{"formula": "monoclinic Ge3Se4(110) surface", "sg": "C2/m", "case": "thickness t = 14.3 Å", "xc": "PET-OMAD-S (machine-learned potential)", "surface energy [J/m2]": 0.23}
{"formula": "tetragonal CaRu2C2(100) surface", "sg": "I4/mmm", "case": "thickness t = 5.7 Å", "xc": "r2SCAN+SOC", "surface energy [J/m2]": 1.52}
{"formula": "RbTlS", "sg": "P3m1", "case": "(11-20) surface, 10.7 Å film", "xc": "GGA-PBEsol", "surface energy [J/m2]": 0.25}
{"formula": "Nb4V2Mo3", "sg": "P-3m1", "case": "(10-10) surface, 7.8 Å film", "xc": "HISS", "remark": "doubtful: it includes the strain energy of another functional's geometry", "surface energy [J/m2]": 2.99}
{"formula": "tetragonal CaZnPtGe2(100) surface", "sg": "I-4m2", "case": "thickness t = 6.2 Å", "xc": "r²SCAN", "surface energy [J/m2]": 1.03}
{"formula": "tetragonal Ba3In2O4S2(101) surface", "sg": "I4/mmm", "case": "thickness t = 4.2 Å", "xc": "SevenNet-0 (machine-learned potential)", "surface energy [J/m2]": 0.61}
{"formula": "rhombohedral Ca2LaBiO6(11-20) surface", "sg": "R-3", "case": "thickness t = 12.0 Å", "xc": "HISS+SOC", "remark": "doubtful: it includes the strain energy of another functional's geometry", "surface energy [J/m2]": 0.96}
{"formula": "tetragonal SrNiAgGe(100) surface", "sg": "P4/nmm", "case": "thickness t = 4.0 Å", "xc": "PET-OMat-S (machine-learned potential)", "surface energy [J/m2]": 0.70}
{"formula": "LaPdZnGe2", "sg": "I-4m2", "case": "(100) surface, 6.3 Å film", "xc": "HSE", "remark": "doubtful: it includes the strain energy of another functional's geometry", "surface energy [J/m2]": 1.33}
{"formula": "orthorhombic ordered Sr0.5Ca1.5Ge(110) surface", "sg": "Pmc2_1", "case": "thickness t = 4.3 Å", "xc": "PET-OMat-S (machine-learned potential)", "surface energy [J/m2]": 0.63}
{"formula": "monoclinic Ag2GaS3(010) surface", "sg": "Cc", "case": "thickness t = 17.9 Å", "xc": "r2SCAN-L", "remark": "doubtful: it includes the strain energy of another functional's geometry", "surface energy [J/m2]": 0.46}
{"formula": "trigonal YScPd2Ga2(11-20) surface", "sg": "P-3m1", "case": "thickness t = 8.8 Å", "xc": "HSE", "remark": "doubtful: it includes the strain energy of another functional's geometry", "surface energy [J/m2]": 1.57}
{"formula": "cubic TiMnRuAl(110) surface", "sg": "F-43m", "case": "thickness t = 8.4 Å", "xc": "rev-vdW-DF2", "remark": "doubtful: it includes the strain energy of another functional's geometry", "surface energy [J/m2]": 2.43}
{"formula": "cubic Ti3In(111) surface", "sg": "Pm-3m", "case": "thickness t = 7.1 Å", "xc": "vdW-DF3-opt2", "remark": "doubtful: it includes the strain energy of another functional's geometry", "surface energy [J/m2]": 1.91}
{"formula": "monoclinic AuHgS(001) surface", "sg": "C2/m", "case": "thickness t = 19.4 Å", "xc": "GGA-PBEsol", "surface energy [J/m2]": 0.65}
{"formula": "orthorhombic Ti2NbSn(110) surface", "sg": "Cmcm", "case": "thickness t = 10.4 Å", "xc": "DFT-LDA", "remark": "doubtful: it includes the strain energy of another functional's geometry", "surface energy [J/m2]": 1.88}